Crystal	Case	Theory	Remark	Result
hydroxylated (101) face of α-cristobalite SiO2 with 4.9 OH nm⁻² present as single silanols	band of the bend of OH bonded to Si (mixed with the Si-O stretch of OH bonded to Si; motion of the slab's own bonds; one mode per cell) at the reacting site before the step O-SiMe3* + SiH2(NEt2)2 → O-SiH2(NEt2)* + SiMe3(NEt2) (earlier: SiMe3(NMe2) binds at O-H and loses NMe2 as HNMe2), cell area 1.6 nm²	r²SCAN+rVV10	such values missed their lab check in r2SCAN+rVV10	harmonic frequency 980 cm^-1
hydroxylated m-HfO2(-111) (2.3 terminal OH and 2.3 μ-OH per nm²)	band of the O-H stretch of hydrogen-bonded OH bonded to Ga and Hf (one mode per cell) at the reacting site after the step O-H* + GaEt3 → O-GaEt2* + C2H6, cell area 1.3 nm²	r²SCAN+rVV10	such values missed their lab check in r2SCAN+rVV10; the product may have lower forms	harmonic frequency 3727 cm^-1; harmonic vibrational frequency upon H-to-D isotopic substitution 2712 cm^-1
bare Ru(0001)	band of the up-and-down vibration of H bonded to three Ru (mixed with the in-plane vibration of H bonded to three Ru; 3 modes per cell) at the reacting site before the step SiH2* → SiH* + H* (earlier: SiH4 dissociates at its bond to H, then the fragment gives H to the face), 1.0 nm² cell	rev-vdW-DF2	such values missed their lab check in r2SCAN+rVV10; one H had left the Si atom beforehand, which the equation doesn't show	harmonic band position averaged over modes with intensities as weights 1251 cm^-1
hydroxyl-terminated hexagonal La2O3(0001) with a surface OH density of 10.0 nm⁻²	band of the symmetric La-O stretch of OH bonded to Hf and two La (mixed with the skeletal bend at Hf bonded to three Cl and three O; one mode per cell) at the reacting site after the step O-H* + HfCl4 → O-HfCl3* + HCl, cell area 1.2 nm²	r²SCAN+rVV10	such values missed their lab check in r2SCAN+rVV10; one of several forms of this termination; the product may have lower forms; less sure, as it couples to atoms that were held	harmonic frequency 308 cm^-1; harmonic vibrational frequency upon H-to-D isotopic substitution 299 cm^-1